Calculated properties

[DFT-PBEsol] InNiY (space group No. 62): formation energy = -0.53 eV/atom
[DFT-r2SCAN] Cu4AgNi2 (space group No. 44): formation energy = 0.11 eV/atom
[DFT-HSE06] Ag3AuSr4 (space group No. 25): formation energy = -0.39 eV/atom
[AM05] Al5RhZr (space group No. 123) (remark: doubtful: it includes the strain energy of another functional's geometry): formation energy = -0.59 eV/atom
[PET-OMAD-S (machine-learned potential)] Ga5Sc4Ba (space group No. 123): formation energy = -0.55 eV/atom
[DFT-r2SCAN] Sn4MoC5 (space group No. 156): formation energy = 0.75 eV/atom
[r2SCAN-L] CrCo2 (space group Cmcm) (remark: doubtful: it includes the strain energy of another functional's geometry): formation energy = 0.12 eV/atom
[DFT-HSE06] RuCaN3 (space group No. 63) (remark: doubtful: it includes the strain energy of another functional's geometry): formation energy = -0.08 eV/atom
[AM05] IrPt3Ge4 (space group No. 12) (remark: doubtful: it includes the strain energy of another functional's geometry): formation energy = -0.37 eV/atom
[BEEF-vdW] PtVTiS6 (space group No. 8): formation energy = -0.83 eV/atom
[vdW-DF2] Ir2CoMn13 (space group No. 123) (remark: doubtful: it includes the strain energy of another functional's geometry): formation energy = 0.03 eV/atom
[HSE06+D3(BJ)] TaW3S4Se4 (space group Imm2): formation energy = -0.88 eV/atom
[PET-MAD-S 1.6 (machine-learned potential)] Ga2Pt2ScAl (space group No. 164): formation energy = -0.88 eV/atom
[PET-OMat-S (machine-learned potential)] Au4Si3Sb (space group No. 139): formation energy = 0.14 eV/atom
[DFT-HSE06] Co5Ru4 (space group No. 139): formation energy = 0.08 eV/atom
[DFT-r2SCAN] Al10In2AsP7Sb4 (space group No. 8): formation energy = -0.43 eV/atom
[MS-B86bl] RhCoMo4 (space group No. 216): formation energy = 0.43 eV/atom
[DFT-r2SCAN] Ni3Co3IrMo (space group No. 115) (remark: doubtful): formation energy = 0.09 eV/atom
[DFT-PBEsol] GaCsTe2 (space group No. 40): formation energy = -0.66 eV/atom
[r2SCAN+rVV10] Ni7PtB4 (space group No. 35) (remark: doubtful: it includes the strain energy of another functional's geometry): formation energy = -0.26 eV/atom
[vdW-DF2] CoAsO4 (space group C2/m): formation energy = -1.04 eV/atom
[vdW-DF-C09] SnCdTi6 (space group No. 25) (remark: doubtful: it includes the strain energy of another functional's geometry): formation energy = -0.16 eV/atom
[DFT-HSE06] WLiCsO4 (space group No. 82): formation energy = -2.21 eV/atom
[DFT-PBEsol] Mn3P (space group Cmcm) (remark: not the ground state): formation energy = -0.44 eV/atom
[DFT-r2SCAN] Hg2Ge2SeS (space group P21/m) (remark: doubtful: it includes the strain energy of another functional's geometry): formation energy = -0.08 eV/atom
[DFT-PBEsol] Pb4HgSSe4 (space group No. 87): formation energy = -0.43 eV/atom
[MACE-MPA-0 (machine-learned potential)] MoTiN2 (space group No. 164): formation energy = -0.97 eV/atom
[DFT-r2SCAN] Zn2Pb2SrBaN4 (space group No. 38): formation energy = -0.12 eV/atom
[WC] Al4In2N3Sb3 (space group No. 156) (remark: doubtful: it includes the strain energy of another functional's geometry): formation energy = -0.35 eV/atom
[MACE-MPA-0 (machine-learned potential)] Ni3AgSn2Bi (space group Cm): formation energy = -0.04 eV/atom
[MS-PBEl] YHf4Mn5 (space group P4/mmm) (remark: doubtful: it includes the strain energy of another functional's geometry): formation energy = 0.00 eV/atom
[DFT-HSE06] Al4SnSb2Se (space group I-42m): formation energy = -0.29 eV/atom